1. monoclinic PbGe3O8 (space group C2/m), uniaxial [010] strain of -1.6%: SCAN calculated electronic band gap 1.00 eV
2. rhombohedral HgZn3STe3 (space group R3m): MS-B86bl (remark: doubtful: the cell isn't fully relaxed) calculated electronic band gap 0.00 eV
3. CO2 phase I, at a pressure of 1.5 GPa: HSE06+D3 calculated electronic band gap 8.73 eV
4. BaSrScNbO6 (space group R3): DD-RSH-CAM calculated electronic band gap 5.41 eV
5. tetragonal LaCdIn2Al4 (space group P4/mmm), uniaxial [110] strain of +1.5%: HSE12s calculated electronic band gap 0.00 eV
6. Hf2CN (space group I41/amd): hybrid DFT (HSE06) calculated electronic band gap 0.00 eV
7. tetragonal LaRe2B2 (space group I4/mmm): OFR2 calculated electronic band gap 0.00 eV
8. Ba2AlNbO6 (space group Fm-3m), +2% biaxial strain in the (111) plane: DD-r2SCANH calculated electronic band gap 5.08 eV
9. monoclinic Pb6H18F2N2Pd (space group C2/m): r2SCANh calculated electronic band gap 2.27 eV
10. tetragonal Pd5SnTe2 (space group I4/mmm), (001) in-plane biaxial strain of +2%: r2SCAN+D3(BJ) calculated electronic band gap 0.00 eV
11. trigonal In2ZrCl6 (space group P-3m1), in the unit cell of In2TiCl6: hybrid DFT (HSE06) calculated electronic band gap 3.37 eV
12. Nb2MoWS8 (space group Pmm2): r2SCAN+rVV10 calculated electronic band gap 0.00 eV
13. triclinic C2H8ClNOGe (space group P-1), at a pressure of 3 GPa: HSE06+D3 calculated electronic band gap 5.41 eV
14. Ba2PbS3 (space group P-3m1): DD-r2SCANH calculated electronic band gap 3.19 eV
15. C2H8MgN2O4S2 (space group P21/c), at 8 GPa: HSE06+D3 calculated electronic band gap 4.95 eV
16. orthorhombic In4AlP4Sb (space group Imm2): hybrid DFT (HSE06) calculated electronic band gap 1.10 eV
17. rhombohedral Ru2Ge3 (space group R-3c), (10-10) in-plane biaxial strain of +0.5%: GLLB-SC calculated electronic band gap 0.25 eV [experiment: unstrained Ru2Ge3 (high-temperature, P-4c2): band gap 0.34 eV (thermal gap)]
18. rhombohedral ZnGaAsS (space group R3m), (0001) in-plane biaxial strain of -0.8%: hybrid DFT (HSE06) calculated electronic band gap 1.84 eV
19. rhombohedral V2Ru3Ir3 (space group R-3m): HSE12s calculated electronic band gap 0.00 eV
20. orthorhombic C3H3IO2 (space group Cmce), at a pressure of 0.5 GPa: HSE06+D3(BJ) calculated electronic band gap 3.63 eV
21. trigonal Ga3PAs2 (space group P-3m1), in the unit cell of In3PAs2: hybrid DFT (HSE06) calculated electronic band gap 0.00 eV
22. triclinic C14H4S12 (space group P-1), at a pressure of 2 GPa: rVV10 calculated electronic band gap 0.79 eV
23. monoclinic NbMoSe5 (space group P2_1/m), in the unit cell of NbCrSe5: HSE12s calculated electronic band gap 0.00 eV
24. tetragonal CdAs2 (space group I4_122): hybrid DFT (HSE06) calculated electronic band gap 0.95 eV [experiment: band gap 1.0 eV (298 K)]